Calculated properties

the gas-phase protolysis Ta(OH)2Br3 + H2O → Ta(OH)3Br2 + HBr; ωB97M-V//ωB97X-D3(BJ) (remark: this method missed its lab check on activation energies; a lower saddle may exist); transition-state enthalpy at 298 K (relative to the separated reactants, singlet path, step 2 of 2): -9.2 kJ/mol
the gas-phase ligand exchange ZrF4 + BCl3 → ZrClF3 + BCl2F; PBE0-D3(BJ)//ωB97X-D3(BJ) (remark: not checked against measurements); transition-state enthalpy at 298 K (relative to the separated reactants, singlet path, step 1 of 2): -6.2 kJ/mol
PtF6 + HCl → PtClF5 + HF (gas-phase protonolysis); ωB97M-V//ωB97X-D3(BJ) (remark: this method missed its lab check on activation energies; strong spin-orbit coupling is left out); transition-state enthalpy at 298 K (relative to the separated reactants, triplet path, step 1 of 2): -3.7 kJ/mol
the gas-phase oxygen transfer Rh(EtCp) + N2O → RhO(EtCp) + N2; r2SCAN-D4//ωB97X-D3(BJ) (remark: the same calculation in ωB97M-V missed its lab check on activation energies; spin-contaminated; part of the path wasn't followed, so the barrier may be higher; a far lower saddle may exist); transition-state enthalpy at 298 K (relative to the separated reactants, singlet path): -33.6 kJ/mol